Calculated properties

Formula & System & Theory & Remark & Result \\
\hline
ClF$_{3}$ on a distorted clean cubic TaN(100) surface & coverage 0.65 per nm², reacted: split into Cl (on Ta) and 3 × F (on Ta), 3 Cl-F bonds opened & vdW-DF2 & the same calculation in r2SCAN+rVV10 missed its lab check; the clean slab has a lower form in this method; the thin slab distorts; the surface is metastable, as it has a lower form & ΔE$_{ads}$, reactive, from the gas phase (exothermic < 0) -15.16 eV \\
CHCHCCH* dissociation into CHCHC* and CH* on Rh(211) & - & RPBE//rev-vdW-DF2 & not checked against measurements & reaction energy with each species adsorbed separately -0.61 eV \\
gas-phase reaction [InMe2F]2 → 2 InMe2F & - & PBE0-D3(BJ) & - & reaction enthalpy for dissociation at 298 K 181.7 kJ/mol; ΔS$_{rxn}$ at 298 K and 1 bar 175 J/(mol K) \\
monolayer MoS2 on a polar monolayer of CuInP2S6 & 2×2 on 1×1 cells, the polar layer strained to fit, the polar layer's dipole towards MoS2, which lies on its side with the Cu & optB86b-vdW & not checked against measurements & interlayer binding energy per unit area 21.00 meV/Å^2; perpendicular distance between facing atomic planes of neighbouring layers 3.240 Å; change in electrostatic potential from the vacuum below to the vacuum above 0.369 V \\
a shorted capacitor of wurtzite Al0.67Sc0.33N (0001) between Pt(111) electrodes & 8 cation planes thick, ordered alloy with zigzag chains of the rarer cation, fcc Pt strained to fit the film, abrupt single-domain model, with 1/3 H added for each outermost cation at its top interface, polarized toward the top interface & r2SCAN+rVV10 & not checked against measurements; includes any change in the interface's reconstruction & energy change from the stoichiometric interface (relative to H2 at 0 K, uncorrected) -0.19 eV per H added \\
AlN(10-10), with one F on each top Al and one H on each top N, after replacing 2.2 N per nm² by 3 F each & in-plane supercell area: 0.93 nm2 & HSE06//r2SCAN+rVV10 & a rebuilt layer, which a real surface needn't reach & vacuum-referenced VBM of the slab's upper half -7.98 eV; E$_{CBM}$ − E$_{vac}$ for the slab's top half -3.14 eV \\
Cl in place of one Zr atom 1.1 Å below the Si-terminated ZrSi2(021) surface & axes c < a < b, Cl relaxes off the site & RPBE on rescaled rev-vdW-DF2 geometries & the same calculation in rev-vdW-DF2 missed its lab check on pure metals; metastable, as the impurity lies over 1 eV lower away from the site & reaction energy for substituting Cl for Zr, consuming HCl(g) and yielding ½ H$_{2}$(g) and Zr(s) 6.09 eV; energy of segregation from the corresponding site 4.6 Å deep to this site (negative if favorable) 0.33 eV \\
Mo(110) (clean surface) & inhibitor layer of butyl(dimethylamino)dimethylsilane (bound by SiMe2(nBu)(NMe2) → SiC8H20N* + ½ H2), grafting density 0.7 molecules/nm², 1.54 nm² simulation cell & r2SCAN+rVV10 & - & mean d_Si-Mo at the adsorbate-surface interface 3.18 Å; mean d_C-Mo at the adsorbate-surface interface 2.39 Å; mean d_N-Mo at the adsorbate-surface interface 2.38 Å; Bader charge of the largest adsorbed moiety of a molecule, averaged over the molecules -0.68 e; change in the cell's dipole moment from the uninhibited surface (positive if its positive end points outward) 0.91 e Å \\